| Compound | System | Functional | Remark | ΔE_seg (reference: most stable solute site in bulk Rh, negative = segregation favored) [eV] |
|---|---|---|---|---|
| O transport along the coincidence interface of Rh(111) with TaN(0001) of WC type, N-terminated | 16:13 surface unit cells, twist angle 13.9°, in-plane strain in TaN of 1.5% and 1.5% | DFT-PBEsol | the same calculation in r2SCAN missed its lab check; an idealized interface | -1.46 |